Calculated properties

O-covered Ir(111) (0.25 ML, fcc sites, 2×2), surface Ir atom (bonded to H, O and 9 Ir; 1.2 Å below the adsorbate-free surface's top heavy atom; one of 2 alike) beside reacted SiH4 (split into SiH2 (on Ir and O) and 2 × H (on Ir)), adsorbed at an areal density of 0.98/nm²
functional: PBEsol ΔSCF on r2SCAN+rVV10 geometries
remark: its lab check passed, but had no case like this; other products may be lower
Fermi-referenced Ir 4f7/2 XPS binding energy calibrated to a single measured peak: 60.63 eV
Ir 4f7/2 core-level shift with respect to the substrate line: -0.17 eV